Computed values

Within rev-vdW-DF2, the elementary step cyclo-C6* → open-chain C6* over Si-terminated CoSi2(111) (chain-C6: a chain of bare carbon atoms, ring-C6: a ring of bare carbon atoms) is found to have a C–C distance at the transition state (breaking bond) of 2.01 Å, a ν_imag of the transition state (magnitude, slab frozen) of 426 cm⁻¹, a net Bader charge of the adsorbate at the transition state of -2.68 e and a ΔE_ZPE‡ for the forward reaction of -0.04 eV.